Computed values

tungsten semicarbide [P-31m], manganese hopping between interstitial positions; r²SCAN; Bader charge of Mn (in the lowest state): 0.23 e; magnetic moment of Mn (in the lowest state): 2.07 μB; relaxation volume (in the lowest state): 10.9 Å³; shortest Mn-C distance (in the lowest state): 2.07 Å; shortest Mn-W distance (in the lowest state): 2.44 Å
amorphous Zr2Al2O7, one triplet O2 molecule, at one cell's bottleneck, centred 1.18 Å from the nearest atom of the undisturbed glass, closest contact O to Al 1.89 Å; rev-vdW-DF2 on r2SCAN+rVV10 geometries (remark: not checked against measurements; a learned potential made the glass; bonds of the glass change; the search can miss sites where the gas takes an electron or reacts; for the intact gas, which may also react with the glass; the gas is partly an ion, which semilocal DFT favours; some of the gas's spin passes to the glass; a lower path may be missing); barrier to permeation (highest point of the easiest path through the glass, relative to the free gas): 5.03 eV; barrier to diffusion (highest point of the easiest path through the glass, relative to the lowest site): 3.31 eV
bare rutile-phase TiO₂ (110) substrate, S atom (in SH; bonded to H, and to Ti of the surface; accepting an H bond from O) of the adsorbed product of the step H2S → SH* + H* (H2S dissociates at a bond to H), θ = 0.87 nm⁻²; HSE06 ΔSCF on r2SCAN+rVV10 geometries (remark: its lab check passed, but had no case like this; the product may have lower forms); core-level S 2p3/2 binding energy (from the vacuum level of the adsorbate-free surface, calibrated to one measured line): 167.51 eV
o-hafnium dioxide [Pca2₁], fluorine–strontium complex (FO–SrHf), lowest-energy configuration for each charge state; r²SCAN (remark: not checked against measurements); relaxation volume (charge -1, Fermi level at the valence band top): 13.3 Å³; relaxation volume (charge -1, Fermi level at the conduction band bottom): 11.5 Å³; slope of the formation energy with tensile biaxial strain in the (001) plane (charge -1, Fermi level at the valence band top): -233 meV/%; slope of the formation energy with tensile strain under uniaxial stress along [100] (charge -1, Fermi level at the valence band top): -55 meV/%
wurtzite gallium(III) nitride, boron–iron complex (BGa–FeGa), lowest-energy configuration for each charge state; DD-r2SCAN (remark: not checked against measurements); lowest principal value of the elastic dipole (positive if it expands the crystal) (charge -1, Fermi level at the valence band top): -15.9 eV; middle principal value of the elastic dipole (positive if it expands the crystal) (charge -1, Fermi level at the valence band top): -11.8 eV; highest principal value of the elastic dipole (positive if it expands the crystal) (charge -1, Fermi level at the valence band top): -11.5 eV
the reaction H2* → 2 H* on Mo(321) precovered with 1.8 PhEt per nm², 1.67 nm² cell, PhEt: ethylbenzene; rev-vdW-DF2 (remark: not checked against measurements; it may split as it lands); reaction energy (each species adsorbed separately): -1.17 eV
wurtzite aluminum nitride, sulfur–vacancy complex (SN–VAl), charge +1, spin 3/2, about Cs symmetry, nucleus: S with 3 Al at 2.26 to 2.30 Å, part of the defect, 2.93 Å from the atom with the most spin; PBEsol on HSE06 geometries (remark: the ground state is unsure; the isotropic part lacks core polarization); isotropic ³³S hyperfine coupling a: 33.3 MHz; axial ³³S hyperfine coupling b (A∥ = a + 2b): 4.48 MHz
gaseous GaHCl, name: chlorohydridogallium; binary-encounter-Bethe (BEB) theory on G0W0 levels//ωB97X-D3(BJ) (remark: this method missed its lab check); peak total electron-impact ionization cross section: 7.24 Å²
fluorinated bixbyite Y2O3(111), with 3.1 F per nm², ligand transfer F* + TiCl4 → Cl* + TiFCl3, which hands Cl to a top Y atom (originally bonded to 3 O and 3 F), 1.94 nm² cell; r2SCAN+rVV10 (remark: not checked against measurements; the ligand ends on another atom); reaction energy (from the separated reactants to the separated products): -0.62 eV
zinc-blende gallium(III) phosphide [F-43m], oxygen–oxygen complex (OP–OP), charge +2, C2v symmetry, local vibrational mode: the 5th highest of 6 found about its light atoms, shared by the defect's O and O, in a phonon gap; r²SCAN; angle of the motion from a ⟨111⟩ direction (for one of the defect's two O): 7 degrees
4H-silicon carbide, technetium dopant on a silicon site (TcSi), 4H polytype, charge -1, on the Si site with 4 C at 1.89 to 1.90 Å, atom: C with 3 Si at 1.83 Å and 1 Tc at 2.03 Å, 2.0 Å from the defect; PBEsol ΔSCF on r2SCAN geometries (remark: such values missed their lab check); core-level C 1s binding-energy shift (relative to the same site in the perfect crystal): -0.86 eV; core-level C 1s binding-energy shift (relative to the mean over C's sites in the perfect crystal): -0.89 eV
A-type lanthanum(III) oxide, nitrogen–zirconium complex (NO–ZrLa), charge +3, spin 1/2, on the O site with 4 La at a mean 2.39 Å, about C1 symmetry, nucleus: O with 1 N at 1.36 Å and 5 La at 2.61 to 2.94 Å, 1.36 Å from the atom with the most spin; r2SCAN on HSE06 geometries (remark: in a test radical the isotropic part was over 25% off the all-electron value); isotropic ¹⁷O hyperfine coupling a: -36.5 MHz; axial ¹⁷O hyperfine coupling b (A∥ = a + 2b): -38.0 MHz
α-cristobalite SiO₂(101) with 4.9 NH₂ per 100 Å², etch step (*O)2SiF2 + HF(g) + H2O(g) → (*O)SiF3 + *OH + H2O(g) (HF breaking the Si-O back bond, with H2O as the proton's relay; once the site has reacted with 1 HF), periodic slab with a lateral area of 1.63 nm²; r2SCAN+rVV10 (remark: the surface is metastable, as it has a lower form); highest occupied level of the slab (before the step, relative to vacuum): -6.10 eV; lowest unoccupied level of the slab (before the step, relative to vacuum): -0.73 eV; highest occupied level of the slab (after the step, with any gaseous product gone, relative to vacuum): -6.03 eV; lowest unoccupied level of the slab (after the step, with any gaseous product gone, relative to vacuum): -0.81 eV
Ga₂O₃ (amorphous), O atom (neighbours Ga at 1.91 Å (which has 5 O), Ga at 1.96 Å (4 O), Ga at 1.97 Å (5 O), Ga at 2.14 Å (4 O)), defect-free, melt-quenched sample 5, broadened by 1 eV, energy scale aligned to the experimental peak of ZnO; LAK with a full core hole on r2SCAN geometries (remark: such values missed their lab check; a learned potential made the glass); onset of the O K-edge absorption (where the cross-section reaches 0.25 Mb): 533.74 eV; centroid of the O K-edge absorption (over 528 to 548 eV): 538.65 eV; peak energy of the O K-edge absorption (1st of 3 peaks): 536.2 eV; peak energy of the O K-edge absorption (2nd of 3 peaks): 539.4 eV; peak energy of the O K-edge absorption (3rd of 3 peaks): 544.8 eV
bixbyite In2O3 [Ia-3], Mo on In's site next to interstitial H, on the In site with 6 O neighbours at a mean 2.19 Å, net spin 1 μB at charge +3 and 2 μB at charge +2; HSE (remark: the pair isn't bound at some charges); transition level above valence band (+3/+2): 2.00 eV; transition level below conduction band (+3/+2): 0.61 eV
an O vacancy with added F near the interface of amorphous ZrO2 on amorphous Al2O3, 0.1 Å into the amorphous Al2O3 from interface 1; HSE (remark: one site in one model; shallow levels aren't counted; the defect moves or rebonds away from this site; includes a wider rearrangement of the stack); stable charge with the Fermi level at the VBM of amorphous ZrO2: 3 e; stable charge with the Fermi level at the CBM of amorphous ZrO2: -1 e
dissociation of adsorbed MoP(PF₃) into adsorbed Mo(PF₃) and P on Mo/N-terminated β-Mo₂N(001); harmonic transition-state theory on rev-vdW-DF2 (remark: this method missed its lab check on barriers; the saddle has no imaginary mode on a rigid slab; the barrier may be too low, as DFT didn't follow the whole path); log10 of the forward rate constant in s⁻¹ (200 °C): 2.9; log10 of the forward rate constant in s⁻¹ (300 °C): 4.6; log10 of the forward rate constant in s⁻¹ (400 °C): 5.9; log10 of the backward rate constant in s⁻¹ (300 °C, per site at unit coverages): 5.1
a-In-Ga-Zn-O (In:Ga:Zn = 3:1:2) containing an F_i defect; HISS (remark: a learned potential made the glass; not checked against measurements; a lower hop is often missed; one hop doesn't show how mobile it is); standard deviation over sites of the lowest single-hop barrier (charge -1, F moves to another place): 0.52 eV
amorphous InGaZnO₄ surface with OH at an areal density of 6.9 nm⁻², C atom (in C12H33N4Zr; bonded to 3 H and C; one of 4 alike) of reacted Zr(NEtMe)4 (turned into C12H33N4Zr (with H from the slab, on Ga and O)), θ = 0.43 nm⁻²; r2SCAN ΔSCF on r2SCAN+rVV10 geometries (remark: its lab check passed, but had no case like this; one small patch, and a learned potential made the glass; the surface is metastable, as it has a lower form; other products may be lower); core-level C 1s binding energy (from the vacuum level of the adsorbate-free surface, calibrated to one measured line): 289.56 eV
gaseous Al(C5Me5)Me2, name: dimethyl(pentamethylcyclopentadienyl)aluminium; G0W0@ωB97X-D3(BJ)//ωB97X-D3(BJ); binding energy of occupied level 1 (counted from the highest, with levels of like energy grouped): 7.5 eV
oxidation of the Si-Si bond in the silicon cluster model SiH₂(SiH₃)-SiH₃ by aqueous H₂O₂/HCl, concerted oxidation pathway, 3 extra explicit waters, 1 mol L⁻¹ pre-associated etchant; ωB97M-V/C-PCM//B3LYP-D4 (remark: this method missed its lab check); Gibbs energy of the transition state relative to the separated reactants (2 Si-O bonds form, Si-Si breaks, O-O breaks and 2 H transfers, 25 °C): 139.4 kJ/mol
reaction Ir(C2H4)2(Cp)* → Ir(C2H4)(Cp)* + C2H4* on Ir(211) precovered with 4.4 CO per nm², simulation cell of 1.82 nm² in the surface plane; rev-vdW-DF2 (remark: this method missed its lab check on clean surfaces' barriers; the barrier may be far too high, as the path may not begin at the reactant's lowest pose; the clean surface was searched harder than the layer; the clean surface's cell may differ in width; the clean surface's value is doubtful); energy of the transition state less that on the clean surface, both relative to the gas: 1.90 eV
Ag_1 on Hf(0001); GGA-PBEsol (remark: the same calculation in r2SCAN+rVV10 missed its lab check on barriers); hopping diffusion barrier in the easiest direction: 0.110 eV
solid Ga(hfac)3, molecular crystal, space group P21/c, 4 formula units per primitive cell, hypothetical packing copied from the Cr analogue; PBE0-D4//rev-vdW-DF2 (remark: the same calculation in rev-vdW-DF2 missed its lab check on differences between like compounds; melting and decomposition are ignored; this method overstates metal-organics' vapor pressures, on average over tenfold; a very soft mode may overstate the entropy and pressure); log10 of the vapor pressure in Pa (0 °C): 1.7